Within DD-r2SCAN, Se at the O position (Se_O) in β-gallium sesquioxide (C2/m) (at the O site with 3 Ga neighbors (average distance 1.91 Å), spin moment 1 μB in the +1 charge state and 0 μB in the 0 charge state) (remark: one charge is never the lowest (negative U); such values missed their lab check) is found to have a vertical transition energy for radiative electron capture, initial charge state +1 of 2.34 eV and a vertical excitation energy from the defect level to the CBM, initial charge state 0 of 4.45 eV.
N on a lattice site next to the C interstitial (N_Si–C_i) in elemental silicon (Si) (net magnetization 0 μB (q = +1), 1 μB (q = 0)) was studied in HISS (remark: such values missed their lab check), where its vertical transition energy for radiative electron capture, initial charge state +1 equals 0.61 eV, its vertical excitation energy from the defect level to the CBM, initial charge state 0 equals 1.09 eV, its E_em for hole capture at q = 0 (vertical, if radiative) equals 0.34 eV and its E_abs for hole photoemission to the valence band from q = +1 (vertical) equals 0.82 eV.
O at the N position next to the H interstitial (O_N–H_i) in gallium mononitride (GaN) (net spin moment: 1 μB for charge +1, 0 μB for charge 0, metastable defect configuration for charge +1) was studied in DFT-HSE06 (remark: one charge is never the lowest (negative U); the pair isn't bound at some charges; such energies were too low in their lab check), where its vertical transition energy for radiative electron capture, initial charge state +1 equals 0.84 eV, its vertical excitation energy from the defect level to the CBM, initial charge state 0 equals 2.99 eV, its E_em for hole capture at q = 0 (vertical, if radiative) equals 0.23 eV and its E_abs for hole photoemission to the valence band from q = +1 (vertical) equals 2.37 eV.
The H interstitial next to the H interstitial (H_i–H_i) in beta-trisilicon tetranitride (net spin moment: 1 μB for charge -1, 0 μB for charge -2, metastable defect configuration for charge -1) was studied in DFT-r2SCAN (remark: one charge is never the lowest (negative U); the pair isn't bound at some charges; such energies were too low in their lab check), where its vertical transition energy for radiative electron capture, initial charge state -1 equals 1.63 eV, its vertical excitation energy from the defect level to the CBM, initial charge state -2 equals 3.83 eV, its E_em for hole capture at q = -2 (vertical, if radiative) equals 1.16 eV and its E_abs for hole photoemission to the valence band from q = -1 (vertical) equals 3.36 eV.
Within DD-r2SCAN, Li on a lattice site (Li_C) in carbon (C) (Fd-3m) (net magnetization 2 μB (q = +1), 3 μB (q = 0)) (remark: the spin is unsure; such values missed their lab check) is found to have a vertical transition energy for radiative electron capture, initial charge state +1 of 4.14 eV, a vertical excitation energy from the defect level to the CBM, initial charge state 0 of 4.63 eV, an E_em for hole capture at q = 0 (vertical, if radiative) of 0.95 eV and an E_abs for hole photoemission to the valence band from q = +1 (vertical) of 1.45 eV.
Within HISS, F at the O position next to Ti at the Hf position (F_O–Ti_Hf) in m-hafnium(IV) oxide (at the O site with 3 Hf neighbors (average distance 2.08 Å), spin moment 1 μB in the 0 charge state and 2 μB in the -1 charge state) (remark: the host also self-traps holes; such values missed their lab check) is found to have an E_em for hole capture at q = -1 (vertical, if radiative) of 4.37 eV and an E_abs for hole photoemission to the valence band from q = 0 (vertical) of 6.52 eV.
Ta at the Al position (Ta_Al) in corundum (aluminum(III) oxide) (net spin moment: 1 μB for charge -3, 0 μB for charge -4, metastable defect configuration for charge -3) was studied in HISS (remark: one charge is never the lowest (negative U); an unsure charge correction; such values missed their lab check), where its vertical transition energy for radiative electron capture, initial charge state -3 equals 0.47 eV, its vertical excitation energy from the defect level to the CBM, initial charge state -4 equals 2.92 eV, its E_em for hole capture at q = -4 (vertical, if radiative) equals 6.53 eV and its E_abs for hole photoemission to the valence band from q = -3 (vertical) equals 8.98 eV.
Within DFT-r2SCAN, Ti at the In position next to an In monovacancy (Ti_In–V_In) in bixbyite diindium trioxide (Ia-3) (first In site 6-coordinate by O, mean 2.18 Å, second In site 6-coordinate by O, mean 2.19 Å, spin-only moments 1 μB (charge -1) and 0 μB (charge -2), charge -1 in a higher-lying local minimum) (remark: one charge is never the lowest (negative U); the host also self-traps holes; such energies were too low in their lab check) is found to have an E_em for hole capture at q = -2 (vertical, if radiative) of 0.41 eV and an E_abs for hole photoemission to the valence band from q = -1 (vertical) of 1.63 eV.
Sb at the La position (Sb_La) in A-type lanthanum sesquioxide (net spin moment: 0 μB for charge +2, 1 μB for charge +1, metastable defect configuration for charge +2) was studied in HISS (remark: one charge is never the lowest (negative U); the host also self-traps holes; such values missed their lab check), where its E_em for hole capture at q = +1 (vertical, if radiative) equals 0.94 eV and its E_abs for hole photoemission to the valence band from q = +2 (vertical) equals 4.41 eV.
Sn at the Zr position (Sn_Zr) in monoclinic zirconium(IV) oxide (net magnetization 1 μB (q = -1), 0 μB (q = -2)) was studied in HISS (remark: one charge is never the lowest (negative U); the host also self-traps holes; such values missed their lab check), where its E_em for hole capture at q = -2 (vertical, if radiative) equals 3.55 eV and its E_abs for hole photoemission to the valence band from q = -1 (vertical) equals 5.97 eV.
Within HISS, N at the O position next to Sn at the Ga position (N_O–Sn_Ga) in indium gallium zinc oxide (InGaZnO4) (P2/m) (cation-ordered cell, O site with 2 Ga + 2 Zn neighbours and average bond length 2.03 Å, M = 1 μB at charge +3, M = 0 μB at charge +2) (remark: one charge is never the lowest (negative U); the pair isn't bound at some charges; such values missed their lab check) is found to have a vertical transition energy for radiative electron capture, initial charge state +3 of 1.27 eV and an E_abs for hole photoemission to the valence band from q = +3 (vertical) of 2.77 eV.
Within DFT-r2SCAN, Re at the Al position (Re_Al) in aluminium nitride (AlN) (net spin moment: 0 μB for charge 0, 1 μB for charge -1, metastable defect configuration for charge -1) (remark: such energies were too low in their lab check) is found to have a vertical transition energy for radiative electron capture, initial charge state 0 of 0.18 eV, a vertical excitation energy from the defect level to the CBM, initial charge state -1 of 1.60 eV, an E_em for hole capture at q = -1 (vertical, if radiative) of 3.31 eV and an E_abs for hole photoemission to the valence band from q = 0 (vertical) of 4.72 eV.
Within HISS, Bi at the Zn position (Bi_Zn) in zinc monoxide (ZnO) (net magnetization 0 μB (q = +3), 1 μB (q = +2)) (remark: such values missed their lab check) is found to have a vertical transition energy for radiative electron capture, initial charge state +3 of 1.51 eV and an E_abs for hole photoemission to the valence band from q = +3 (vertical) of 1.95 eV.
Within HISS, Hf at the Y position (Hf_Y) in cubic yttrium sesquioxide (Ia-3) (6-fold O-coordinated Y site, mean distance 2.28 Å, total magnetic moment 0 μB for q = +1 and 1 μB for q = 0, metastable configuration for q = +1) (remark: the host also self-traps holes; such values missed their lab check) is found to have an E_em for hole capture at q = 0 (vertical, if radiative) of 4.45 eV.
A Mg monovacancy (V_Mg) in magnesium monoxide (MgO) (net magnetization 3 μB (q = +1), 2 μB (q = 0)) was studied in DFT-HSE06 (remark: such energies were too low in their lab check), where its vertical transition energy for radiative electron capture, initial charge state +1 equals 5.24 eV and its E_abs for hole photoemission to the valence band from q = +1 (vertical) equals 1.30 eV.
A Ti monovacancy (V_Ti) in tetragonal strontium titanium trioxide (net spin moment: 1 μB for charge -1, 0 μB for charge -2, metastable defect configuration for charge -1) was studied in HISS (remark: one charge is never the lowest (negative U); depends on the cell's size; may include a distortion of the host itself; such values missed their lab check), where its vertical transition energy for radiative electron capture, initial charge state -1 equals 1.25 eV and its E_abs for hole photoemission to the valence band from q = -1 (vertical) equals 2.81 eV.